Calculated properties

r2SCAN on HSE06 geometries gives the Cu-Ga pair (Cuᵢ–Ga_Si) in low quartz (silicon dioxide) (charge +1, spin 1/2, about C1 symmetry, nucleus: O with 2 Si at 1.63 to 1.64 Å, 2.67 Å from the atom with the most spin) (remark: in a test radical the isotropic part was over 25% off the all-electron value) an isotropic ¹⁷O hyperfine coupling a of -11.8 MHz and an axial ¹⁷O hyperfine coupling b (A∥ = a + 2b) of -3.06 MHz.